Computed values

Task: estimate the r2SCAN result for the (110) face of tetragonal Mo₂TaTi (P4mm, no. 99) (4.4 Å film).
Answer: work function 4.48 eV

Q: What does HSE06 give for hexagonal AgAlZr (P6₃/mmc, no. 194)?
A: The near-Fermi-level density of states (DOS, window half-width ≈ 0.2 eV) is 0.712 states/eV per atom.